Simulation summary

With r2SCAN, we obtain for BeSe (space group F-43m, No. 216) (under (111)[11-2] shear, all other stress components relaxed) a ΔV/V0 at shear strain γ = 42% of -2.2 %, a ΔV/V0 at shear strain γ = 43.8% of -2.2 % and a ΔV/V0 at shear strain γ = 44.6% of -2.1 %. Calculations on an ordered substitutional alloy with Hf occupying 1/16 of the Mo sites in Mo (space group Im-3m, No. 229) (uncharged Mo15Hf ordered cell, symmetry Pm-3m, pulled along [100] under uniaxial stress) with r2SCAN yield a volume change at 13.4% tensile strain of 5.5 %, a volume change at 15% tensile strain of 5.7 % and a volume change at 17.5% tensile strain of 6.2 %.